Calculated properties

Calculations on P substituting for B at the B core of a 90° Shockley partial in cubic AsB (F-43m, no. 216) (Burgers vector 1/6⟨112⟩, line along ⟨110⟩, glide plane (111), core structure: glide set, with the double-period reconstruction, one defect per 13.5 Å of line) with DFT (r2SCAN) yield a shortest interatomic distance to P at the core in charge state +2 of 1.98 Å, a Löwdin atomic charge of P at the dislocation core (defect charge state +2) of 0.32 e, a separation between the most favourable binding site and the centre of the dislocation core in charge state +2 of 0.7 Å and an excess Voronoi volume of its most stable site in the clean dislocation core, for charge state +2 of -6.4 %.
Calculations on P on C's site at the Si core of the basal 30° Shockley partial in SiC (P63mc) (4H polytype, Burgers vector 1/3⟨1-100⟩, line along ⟨11-20⟩, glide plane (0001), core structure: glide set, with its core atoms paired along the line, one defect per 12.3 Å of line) with DFT (r2SCAN) yield a shortest interatomic distance from P in the bulk crystal (charge state +1) of 2.15 Å and a Löwdin atomic charge on P in the bulk (q = +1) of -0.11 e.